Simulation summary

crystal & case & method & remark & energy of the proposed path's top above the adsorbed reactant [eV] \\
\hline
the reaction WO2* → WO* + O* on Si-terminated tetragonal WSi2(112) precovered with 12.1 O per nm² & 1.24 nm² cell & RPBE//rev-vdW-DF2 & the surface itself rearranges; the layer rearranges into a higher form than its reference, and a lower one may exist; an adsorbed state may be short-lived; may include a further rebuilding of the surface; no saddle, and the path may rise further & 2.07 \\